L10 NiFe (space group P4/mmm) / PBEsol+DMFT / highest long-lived on-site d-electron moment in the paramagnetic (PM) phase 2.219 Bohr magnetons / largest unscreened (instantaneous) d-shell local moment 2.578 Bohr magnetons
tetragonal BLaMn2Si2 (space group P4/mmm), neutral silicon-on-manganese antisite (Si_{Mn}), 24 atoms per supercell / PBEsol+DMFT / highest long-lived on-site d-electron moment in the paramagnetic (PM) phase 1.153 Bohr magnetons / largest unscreened (instantaneous) d-shell local moment 2.158 Bohr magnetons
triclinic NbP2 (space group P-1) / PBEsol+DMFT / highest long-lived on-site d-electron moment in the paramagnetic (PM) phase 0.000 Bohr magnetons / largest unscreened (instantaneous) d-shell local moment 1.695 Bohr magnetons / mass enhancement m*/m 1.046
hexagonal MnN3Sr3 (0001) (space group P63/m), 10.4 Å slab / PBEsol+DMFT / highest long-lived on-site d-electron moment in the paramagnetic (PM) phase 1.946 Bohr magnetons / largest unscreened (instantaneous) d-shell local moment 2.421 Bohr magnetons